clean α-quartz SiO2(0001), its surface capped by siloxane (Si-O-Si) bridges, band of the antisymmetric deformation of CH3 bonded to Si (6 modes per cell) at the reacting site after the step SiMe3(NMe2) → SiMe3* + NMe2*, slab model with a cell area of 1.4 nm²
functional: r2SCAN+rVV10
remark: not checked against measurements; the product may have lower forms
IR band intensity per simulation cell (electric field along the surface normal): 7.9 km/mol